Simulation summary

hexagonal lanthanum sesquioxide, vanadium at the lanthanum position, charge 0, spin 1, about C3v symmetry, nucleus: V with 4 O at 1.91 to 1.97 Å, part of the defect and with the most spin
functional: DD-PBE0 on HSE06 geometries
remark: not checked against measurements
eQV_zz/h (⁵¹V): 1.37 MHz